Ru_Co substitutional defect at the Σ11 (113) symmetric [1-10]-tilt grain boundary in fluorite CoSi<sub>2</sub>, most stable site, one solute atom per 0.94 nm² by r2SCAN → distance between the ruthenium solute and its closest silicon neighbor 2.44 angstrom, distance between the ruthenium solute and its closest cobalt neighbor 2.78 angstrom, site volume of the Ru solute from Voronoi tessellation 13.1 Å³